Simulation summary

Q: What does r²SCAN give for L12 NpGa3?
A: The mean atomic volume is 19.4 Å^3/atom.